First-principles data

Q: What does optB88-vdW give for GaBiIn2S6 in Cm (remark: doubtful: the cell and its end members may not have kept one structure)?
A: The energy of mixing from BiInS3 and GaInS3 in the Cmc21 structure is 71.61 meV/atom.